DFT results

CoAg2Al2 (R3m, No. 160) by EAM (force field) => single-crystal elastic constant C44 32.80 GPa, Poisson's ratio νH in the Hill approximation 0.352, vL (polycrystal) 4.981 km s⁻¹, polycrystalline transverse sound velocity 2.381 km s⁻¹, elastic Debye temperature θD 318.7 K
Ti4Ru (R-3m, No. 166) by PET-OMat-S (machine-learned potential) => single-crystal elastic constant C44 49.85 GPa, Poisson's ratio νH in the Hill approximation 0.316, vL (polycrystal) 5.832 km s⁻¹, polycrystalline transverse sound velocity 3.025 km s⁻¹, elastic Debye temperature θD 399.2 K
chalcopyrite ZnGeP2 (I-42d) by HSE12s => single-crystal elastic constant C44 70.43 GPa, Poisson's ratio νH in the Hill approximation 0.234, vL (polycrystal) 6.177 km s⁻¹, polycrystalline transverse sound velocity 3.640 km s⁻¹, elastic Debye temperature θD 441.5 K [experiment: Debye temperature 428 K (tetragonal, single crystal)]
Co2CdSi (Cmmm, No. 65) by SevenNet-0 (machine-learned potential) => single-crystal elastic constant C44 44.49 GPa, Poisson's ratio νH in the Hill approximation 0.361, vL (polycrystal) 5.635 km s⁻¹, polycrystalline transverse sound velocity 2.624 km s⁻¹, elastic Debye temperature θD 374.2 K
HfTi2C3 (I4/mmm, No. 139) by MACE-MPA-0 (machine-learned potential) => single-crystal elastic constant C44 171.3 GPa, Poisson's ratio νH in the Hill approximation 0.189, vL (polycrystal) 8.053 km s⁻¹, polycrystalline transverse sound velocity 4.989 km s⁻¹, elastic Debye temperature θD 733.7 K
CaAuAl (P-62m, No. 189) by PET-OMAD-S (machine-learned potential) => single-crystal elastic constant C44 39.62 GPa, Poisson's ratio νH in the Hill approximation 0.307, vL (polycrystal) 3.972 km s⁻¹, polycrystalline transverse sound velocity 2.094 km s⁻¹, elastic Debye temperature θD 253.6 K
Y2Rh2Au (P4/mbm, No. 127) by MACE-MPA-0 (machine-learned potential) => single-crystal elastic constant C44 39.69 GPa, Poisson's ratio νH in the Hill approximation 0.382, vL (polycrystal) 3.888 km s⁻¹, polycrystalline transverse sound velocity 1.697 km s⁻¹, elastic Debye temperature θD 208.2 K
RhNi3Al4 (P4/mmm, No. 123) by PET-OMat-S (machine-learned potential) => single-crystal elastic constant C44 114.8 GPa, Poisson's ratio νH in the Hill approximation 0.295, vL (polycrystal) 6.458 km s⁻¹, polycrystalline transverse sound velocity 3.481 km s⁻¹, elastic Debye temperature θD 499.4 K
HfPt7 (I4/mmm) by PET-OMat-S (machine-learned potential) => single-crystal elastic constant C44 89.27 GPa, Poisson's ratio νH in the Hill approximation 0.365, vL (polycrystal) 3.994 km s⁻¹, polycrystalline transverse sound velocity 1.842 km s⁻¹, elastic Debye temperature θD 245.1 K
Ta8Pd (I4/mmm) by EAM (force field) => single-crystal elastic constant C44 82.12 GPa, Poisson's ratio νH in the Hill approximation 0.345, vL (polycrystal) 4.091 km s⁻¹, polycrystalline transverse sound velocity 1.989 km s⁻¹, elastic Debye temperature θD 254.1 K
Y2Rh3Cu (R-3m, No. 166) by MACE-MPA-0 (machine-learned potential) => single-crystal elastic constant C44 32.23 GPa, Poisson's ratio νH in the Hill approximation 0.355
Pd4Ni (I4/m, No. 87) by SevenNet-l3i5 (machine-learned potential) => single-crystal elastic constant C44 87.83 GPa, maximum zone-centre phonon frequency ω_max of the modelled cell 190.6 1/cm, Poisson's ratio νH in the Hill approximation 0.372, vL (polycrystal) 4.736 km s⁻¹, polycrystalline transverse sound velocity 2.138 km s⁻¹, elastic Debye temperature θD 293.4 K